Calculated properties

## RbGdBeTe3 (space group Cmcm)
r²SCAN+rVV10 results
first-neighbor distance r(Be–Te): 2.47 Å
first-neighbor distance r(Gd–Te): 3.05 Å
first-neighbor distance r(Rb–Te): 3.64 Å

## CaPuO$_{2}$Br (space group P2$_{1}$/m)
r²SCAN+U results
first-neighbor distance r(Pu–O): 2.18 Å
first-neighbor distance r(Ca–O): 2.27 Å
first-neighbor distance r(Ca–Br): 3.07 Å

## CaIrO3-type aluminum oxide (space group Cmcm)
DFT-r2SCAN results
first-neighbor distance r(Al–O): 1.86 Å

## BaLaZrN$_{3}$ (space group P2$_{1}$/m)
DFT-r2SCAN results
first-neighbor distance r(Zr–N): 2.09 Å
first-neighbor distance r(La–N): 2.52 Å
first-neighbor distance r(Ba–N): 2.84 Å